First-principles data

We ran r2SCAN+rVV10 on La2YZrAs4 in P2/m and found that its width of hyperbolic range is 0.00 eV and its mean interband ε2 from 800 to 2500 nm is 3.3.
We ran DFT-r2SCAN on La₇Ir₃ in #186 and found that its width of hyperbolic range is 0.00 eV and its mean interband ε2 from 800 to 2500 nm is 47.
When Y6Ir5Cu in Immm is calculated with DFT-r2SCAN, the width of hyperbolic range is 0.00 eV and the mean interband ε2 from 800 to 2500 nm is 49.
When La₂PtGa₂ in #12 is calculated with DFT-r2SCAN, the width of hyperbolic range is 0.00 eV and the mean interband ε2 from 800 to 2500 nm is 39.